one Al atom incorporated in the a-SiC:H network with 42% H, net charge 0, mean of the cells by DD-PBE0 on r²SCAN geometries (remark: not checked against measurements; the glass is a bond-switching model) => E_m (10 Å, from lowest-energy site) 2.93 eV
an extra Cu atom in amorphous Hf2Si2O5N2, charge 0, mean over cells by PBEsol on r²SCAN geometries (remark: not checked against measurements; a learned potential made the glass; charge or spin leaves the guest in some cells) => E_m (10 Å, from lowest-energy site) 1.67 eV
one excess In atom in hydrogenated a-Si with 10% H, net charge +1, mean of the cells by DD-PBE0 on r²SCAN geometries (remark: not checked against measurements; a learned potential made the glass; an electronic state is unsure; a lower path may be missing; a saddle is unconfirmed; may be too low, as a lower state was found) => E_m (10 Å, from lowest-energy site) 2.48 eV
extra Li atom in porous OSG (SiCOH) with CH3:Si = 2:3, net charge 0, mean of the cells by r²SCAN+rVV10 on r²SCAN geometries (remark: not checked against measurements; the glass is a bond-switching model) => E_m (10 Å, from lowest-energy site) 0.43 eV